Simulation summary

CaNi(CO3)2 [R-3, no. 148], T = 600 K by r2SCAN+U => size of cubic forces relative to harmonic forces in per cent for classical thermal motion 18, percent of heat-carrying phonon scattering due to four-phonon processes 19, percentage contribution of tunneling to thermal conductivity 15
Pd2P2O7 [C2/c, no. 15], T = 600 K by r2SCAN meta-GGA => size of cubic forces relative to harmonic forces in per cent for classical thermal motion 18, percent of heat-carrying phonon scattering due to four-phonon processes 41, percentage contribution of tunneling to thermal conductivity 17
Gd2W2O9 [P-1, no. 2], T = 300 K by r2SCAN meta-GGA => size of cubic forces relative to harmonic forces in per cent for classical thermal motion 14, percent of heat-carrying phonon scattering due to four-phonon processes 5, percentage contribution of tunneling to thermal conductivity 19
C40 TiSi2 [P6222, no. 180], T = 300 K by r2SCAN meta-GGA => size of cubic forces relative to harmonic forces in per cent for classical thermal motion 16, percent of heat-carrying phonon scattering due to four-phonon processes 13, percentage contribution of tunneling to thermal conductivity 1
PbTi2O6 [C2/m, no. 12], T = 300 K by r2SCAN meta-GGA => size of cubic forces relative to harmonic forces in per cent for classical thermal motion 15, percent of heat-carrying phonon scattering due to four-phonon processes 6, percentage contribution of tunneling to thermal conductivity 9
ordered Mg0.5Cd0.5S [Cm, no. 8], T = 300 K by r2SCAN meta-GGA => size of cubic forces relative to harmonic forces in per cent for classical thermal motion 22, percent of heat-carrying phonon scattering due to four-phonon processes 14, percentage contribution of tunneling to thermal conductivity 1
Ba4Bi2O [I4mm], at 300 K by r2SCAN+rVV10 => size of cubic forces relative to harmonic forces in per cent for classical thermal motion 19, percent of heat-carrying phonon scattering due to four-phonon processes 12, percentage contribution of tunneling to thermal conductivity 7
SnHPO3 [Cc, no. 9], T = 300 K by r2SCAN+rVV10 => size of cubic forces relative to harmonic forces in per cent for classical thermal motion 15, percent of heat-carrying phonon scattering due to four-phonon processes 21, percentage contribution of tunneling to thermal conductivity 10
CoTeO4 [P2/m, no. 10], T = 600 K by r2SCAN+U+rVV10 => size of cubic forces relative to harmonic forces in per cent for classical thermal motion 19, percent of heat-carrying phonon scattering due to four-phonon processes 12, percentage contribution of tunneling to thermal conductivity 6
black P, T = 600 K by r2SCAN+rVV10 => size of cubic forces relative to harmonic forces in per cent for classical thermal motion 20, percent of heat-carrying phonon scattering due to four-phonon processes 18, percentage contribution of tunneling to thermal conductivity 0.00
Gd7CoI12 [P1, no. 1], T = 600 K by r2SCAN+rVV10 => size of cubic forces relative to harmonic forces in per cent for classical thermal motion 29, percent of heat-carrying phonon scattering due to four-phonon processes 12, percentage contribution of tunneling to thermal conductivity 30
ν-SmBO3, T = 300 K by r2SCAN meta-GGA => size of cubic forces relative to harmonic forces in per cent for classical thermal motion 13, percent of heat-carrying phonon scattering due to four-phonon processes 11, percentage contribution of tunneling to thermal conductivity 12
cubic Laves phase NbCo2, T = 600 K by r2SCAN meta-GGA => size of cubic forces relative to harmonic forces in per cent for classical thermal motion 16, percent of heat-carrying phonon scattering due to four-phonon processes 9, percentage contribution of tunneling to thermal conductivity 3
kosmochlor (NaCrSi2O6), T = 300 K by r2SCAN+U => size of cubic forces relative to harmonic forces in per cent for classical thermal motion 13, percent of heat-carrying phonon scattering due to four-phonon processes 11, percentage contribution of tunneling to thermal conductivity 5
MoSBr [F-43m, no. 216], T = 600 K by r2SCAN meta-GGA => size of cubic forces relative to harmonic forces in per cent for classical thermal motion 17, percent of heat-carrying phonon scattering due to four-phonon processes 5, percentage contribution of tunneling to thermal conductivity 5
NiPSe3 [C2/m, no. 12], T = 600 K by r2SCAN+rVV10 => size of cubic forces relative to harmonic forces in per cent for classical thermal motion 23, percent of heat-carrying phonon scattering due to four-phonon processes 10, percentage contribution of tunneling to thermal conductivity 4
Zn2GeTe4 [I-42m, no. 121], T = 300 K by r2SCAN+rVV10 => size of cubic forces relative to harmonic forces in per cent for classical thermal motion 20, percent of heat-carrying phonon scattering due to four-phonon processes 10, percentage contribution of tunneling to thermal conductivity 1
Y2TiVO6 [P21/c], at 600 K by r2SCAN+U => size of cubic forces relative to harmonic forces in per cent for classical thermal motion 21, percent of heat-carrying phonon scattering due to four-phonon processes 12, percentage contribution of tunneling to thermal conductivity 24
Sr2GaSiP [P21/m, no. 11], T = 600 K by r2SCAN+rVV10 => size of cubic forces relative to harmonic forces in per cent for classical thermal motion 28, percent of heat-carrying phonon scattering due to four-phonon processes 16, percentage contribution of tunneling to thermal conductivity 9
AsS2 [C2, no. 5], T = 300 K by r2SCAN+rVV10 => size of cubic forces relative to harmonic forces in per cent for classical thermal motion 16, percent of heat-carrying phonon scattering due to four-phonon processes 18, percentage contribution of tunneling to thermal conductivity 11
low-temperature Li3AsO4, T = 600 K by r2SCAN meta-GGA => size of cubic forces relative to harmonic forces in per cent for classical thermal motion 26, percent of heat-carrying phonon scattering due to four-phonon processes 10, percentage contribution of tunneling to thermal conductivity 9
Sr3MgGe2 [Ibam, no. 72], T = 600 K by r2SCAN meta-GGA => size of cubic forces relative to harmonic forces in per cent for classical thermal motion 27, percent of heat-carrying phonon scattering due to four-phonon processes 15, percentage contribution of tunneling to thermal conductivity 23
Ca2CrN3 [P-1], at 300 K by r2SCAN meta-GGA => size of cubic forces relative to harmonic forces in per cent for classical thermal motion 14, percent of heat-carrying phonon scattering due to four-phonon processes 6, percentage contribution of tunneling to thermal conductivity 6
Sr2Ca(BO3)2 [C2/m], at 300 K by r2SCAN meta-GGA => size of cubic forces relative to harmonic forces in per cent for classical thermal motion 14, percent of heat-carrying phonon scattering due to four-phonon processes 12, percentage contribution of tunneling to thermal conductivity 12
Sr2Sn3O8 [C2/m], at 600 K by r2SCAN meta-GGA => size of cubic forces relative to harmonic forces in per cent for classical thermal motion 21, percent of heat-carrying phonon scattering due to four-phonon processes 7, percentage contribution of tunneling to thermal conductivity 8
KGa(SeO3)2 [Pnma, no. 62], T = 600 K by r2SCAN meta-GGA => size of cubic forces relative to harmonic forces in per cent for classical thermal motion 22, percent of heat-carrying phonon scattering due to four-phonon processes 30, percentage contribution of tunneling to thermal conductivity 48
antiperovskite Mn4N [Pm-3m], at 600 K by r2SCAN meta-GGA => size of cubic forces relative to harmonic forces in per cent for classical thermal motion 22, percent of heat-carrying phonon scattering due to four-phonon processes 24, percentage contribution of tunneling to thermal conductivity 1
TiSnGeO6 [P-31c], at 300 K by r2SCAN meta-GGA => size of cubic forces relative to harmonic forces in per cent for classical thermal motion 13, percent of heat-carrying phonon scattering due to four-phonon processes 3, percentage contribution of tunneling to thermal conductivity 4
IrP2 [P21/c], at 300 K by r2SCAN meta-GGA => size of cubic forces relative to harmonic forces in per cent for classical thermal motion 10, percent of heat-carrying phonon scattering due to four-phonon processes 1, percentage contribution of tunneling to thermal conductivity 0.00
NiPdSi2 [P21/m, no. 11], T = 300 K by r2SCAN meta-GGA => size of cubic forces relative to harmonic forces in per cent for classical thermal motion 18, percent of heat-carrying phonon scattering due to four-phonon processes 4, percentage contribution of tunneling to thermal conductivity 2
BaSrTa2O7 [Immm, no. 71], T = 600 K by r2SCAN meta-GGA => size of cubic forces relative to harmonic forces in per cent for classical thermal motion 20, percent of heat-carrying phonon scattering due to four-phonon processes 13, percentage contribution of tunneling to thermal conductivity 30
Na4SiO4 [P-1, no. 2], T = 300 K by r2SCAN meta-GGA => size of cubic forces relative to harmonic forces in per cent for classical thermal motion 17, percent of heat-carrying phonon scattering due to four-phonon processes 12, percentage contribution of tunneling to thermal conductivity 20